NiAu₄ intermetallic (I4/mmm, tetragonal) | r2SCAN+rVV10 | density of states within about 0.2 eV of the Fermi level 0.457 states/eV per atom
niobium boride (Nb₃B₄) (Immm, orthorhombic), +2.4% biaxial strain in the (010) plane, other dimensions held | vdW-DF | density of states within about 0.2 eV of the Fermi level 0.312 states/eV per atom
Po₃P₂ (R3̄m, rhombohedral) | LDA | density of states within about 0.2 eV of the Fermi level 0.162 states/eV per atom
Hf₂NbMo₃ intermetallic (R3̄m, rhombohedral), +2% biaxial strain in the (0001) plane | MN12-SX | density of states within about 0.2 eV of the Fermi level 0.424 states/eV per atom
SnGaInPt₃La₃ (Pm, monoclinic), -4.5% biaxial strain in the (100) plane | HSE06 | density of states within about 0.2 eV of the Fermi level 0.449 states/eV per atom | energy relative to the unstrained cell 52.44 meV/atom | mean in-plane stress, positive in tension -8.439 GPa
palladium platinum cobalt telluride (PdPtCoTe₆) (P312, trigonal) | r2SCAN | density of states within about 0.2 eV of the Fermi level 0.293 states/eV per atom
Ag₃Cd intermetallic (Pm3̄m, cubic) | WC | density of states within about 0.2 eV of the Fermi level 0.274 states/eV per atom | mean Fermi velocity 12.67 10⁵ m/s
IrGeTe₄ (P2/m, monoclinic) | r2SCAN+rVV10 | density of states within about 0.2 eV of the Fermi level 0.356 states/eV per atom | shear modulus (Hill average) 33.50 GPa | Young's modulus (Hill average) 84.87 GPa | Poisson's ratio (Hill average) 0.267 | longitudinal speed of sound in a polycrystal 3.537 km/s | transverse speed of sound in a polycrystal 1.994 km/s